Calculated properties

[r²SCAN] monoclinic Ba2ScF8 (C2/m, No. 12): average Bader volume per Ba atom = 23.0 Å^3, average Bader volume per Sc atom = 8.2 Å^3, average Bader volume per F atom = 13.9 Å^3
[r²SCAN] orthorhombic Rb2SeOF4 (Cmcm, No. 63): ΔH_f = -2.28 eV atom⁻¹
[r²SCAN] cubic NbNi4Cu (F-43m, No. 216): bulk elastic modulus = 223 GPa
[r²SCAN+rVV10] triclinic Fe(C3H6O)2(SCN)2 (P-1, No. 2): bulk elastic modulus = 14 GPa